First-principles data

LaCrS3 [Pnma, #62] by DFT (r2SCAN) -> bulk modulus 90 GPa